Simulation summary

We ran PET-MAD-S 1.6 (machine-learned potential) on La2IrIn8 [P4/mmm] (-2% uniaxial strain along [110]) and found that its ΔE vs. the undeformed cell is 2.887 meV/atom and its uniaxial stress (tension positive) is -1.864 GPa.

When CaV2O6 [C2/m] (+1.2% biaxial strain in the (001) plane) is calculated with DFT-PBEsol, the ΔE vs. the undeformed cell is 0.752 meV/atom and the average in-plane stress (tensile positive) is 0.957 GPa.

When Y8C2BiPb3 [Amm2] (+1.6% biaxial strain in the (001) plane) is calculated with PET-MAD-S 1.6 (machine-learned potential), the ΔE vs. the undeformed cell is 6.300 meV/atom and the average in-plane stress (tensile positive) is 2.336 GPa.

We ran DFT-PBEsol on Zn7Cu [Fmmm] (-3% biaxial strain in the (010) plane) (remark: doubtful) and found that its ΔE vs. the undeformed cell is 11.19 meV/atom.

When RbCdInI4Br2 [C2] (-0.75% biaxial strain in the (001) plane) is calculated with vdW-DF2 (remark: doubtful: it relaxed to a cell whose proportions differ from the given one's by over 8%), the ΔE vs. the undeformed cell is 0.364 meV/atom and the average in-plane stress (tensile positive) is -0.169 GPa.

We ran DFT-PBEsol on Ca2NiAu3Ga4 [P-4m2] (+1.2% biaxial strain in the (100) plane) (remark: doubtful) and found that its ΔE vs. the undeformed cell is 2.042 meV/atom.

When PtAuAg2 [R-3m] (+2.4% uniaxial strain along [0001]) is calculated with DFT-PBEsol (remark: doubtful), the ΔE vs. the undeformed cell is 4.789 meV/atom.

When ScAgHfS4 [Imma] (-3% uniaxial strain along [010]) is calculated with DFT-r2SCAN, the ΔE vs. the undeformed cell is 4.236 meV/atom and the uniaxial stress (tension positive) is -2.035 GPa.

We ran rev-vdW-DF2 on LiO2Br [P42/ncm] (-2.4% biaxial strain in the (001) plane) and found that its ΔE vs. the undeformed cell is 2.653 meV/atom and its average in-plane stress (tensile positive) is -1.181 GPa.

We ran DFT-PBEsol on rock-salt InN [Fm-3m] (-2.4% biaxial strain in the (001) plane) and found that its ΔE vs. the undeformed cell is 15.51 meV/atom and its average in-plane stress (tensile positive) is -8.553 GPa.

When Sr3Al3Si2SbO14 [P321] (+1.5% biaxial strain in the (0001) plane) is calculated with DFT-r2SCAN, the ΔE vs. the undeformed cell is 2.915 meV/atom and the average in-plane stress (tensile positive) is 2.652 GPa.

When ordered Sn0.2Ge0.8S0.6Te0.4 [R3m] (+2.4% biaxial strain in the (0001) plane) is calculated with DFT-r2SCAN, the ΔE vs. the undeformed cell is 7.256 meV/atom and the average in-plane stress (tensile positive) is 1.976 GPa.

We ran PET-MAD-S 1.6+D3(BJ) (machine-learned potential) on W2MoSe6 [P-6m2] (+1.5% biaxial strain in the (0001) plane, other dimensions held) and found that its ΔE vs. the undeformed cell is 5.989 meV/atom and its average in-plane stress (tensile positive) is 2.919 GPa.

When CdHg4Se5 [I-4] (-4.5% biaxial strain in the (001) plane) is calculated with PET-MAD-S 1.6+D3(BJ) (machine-learned potential), the ΔE vs. the undeformed cell is 12.20 meV/atom and the average in-plane stress (tensile positive) is -1.655 GPa.

We ran rVV10 on ZrTaSTe3 [P3m1] (-3% biaxial strain in the (0001) plane) (remark: doubtful) and found that its ΔE vs. the undeformed cell is 14.45 meV/atom.

When Fe2B [I4/mcm] (+2.4% biaxial strain in the (001) plane) is calculated with r2SCAN+rVV10 (remark: doubtful), the ΔE vs. the undeformed cell is 11.56 meV/atom and the average in-plane stress (tensile positive) is 8.270 GPa.